LDA predicts that Mn<sub>4</sub>HgPb in P-6m2, no. 187 (remark: not the ground state) has a N(E) within ~0.2 eV of E<sub>F</sub> of 0.953 states/eV per atom, a near-E<sub>F</sub> spin polarization of -42.17 % and a maximum local spin moment of 3.369 μB.

LDA predicts that Co<sub>2</sub>GePd<sub>2</sub>Si<sub>5</sub> in P4mm, no. 99 has a N(E) within ~0.2 eV of E<sub>F</sub> of 0.523 states/eV per atom.

PBE gives Pt<sub>5</sub>NiGe<sub>2</sub>Si in Pm, no. 6 a N(E) within ~0.2 eV of E<sub>F</sub> of 0.256 states/eV per atom.

LAK predicts that Cr<sub>6</sub>ZnGeC<sub>2</sub> in P4/mmm, no. 123 has a N(E) within ~0.2 eV of E<sub>F</sub> of 0.939 states/eV per atom.

LDA gives SnGeTe<sub>2</sub> in Pmn2<sub>1</sub>, no. 31 a N(E) within ~0.2 eV of E<sub>F</sub> of 0.075 states/eV per atom.

rev-vdW-DF2 predicts that TaNb<sub>2</sub>WRu<sub>2</sub> in P4mm, no. 99 (+0.75% (110) biaxial strain) has a N(E) within ~0.2 eV of E<sub>F</sub> of 0.869 states/eV per atom.

PBEsol gives TiVFe<sub>2</sub> in P4/mmm, no. 123 (uniaxial strain ε = +3.6% along [001]) a N(E) within ~0.2 eV of E<sub>F</sub> of 0.898 states/eV per atom, an average Fermi velocity of 2.530 10⁵ m/s, a near-E<sub>F</sub> spin polarization of 51.59 %, a maximum local spin moment of 0.539 μB, a ΔE vs. the undeformed cell of 8.827 meV per atom and a uniaxial tensile stress (negative in compression) of 6.718 GPa.

PBE gives Pd2Ni2GeSi3 in Pm (+3% shear strain between [010] and [100]) a N(E) within ~0.2 eV of E<sub>F</sub> of 0.299 states/eV per atom, a ΔE vs. the undeformed cell of 3.500 meV per atom and a shear stress of 2.654 GPa.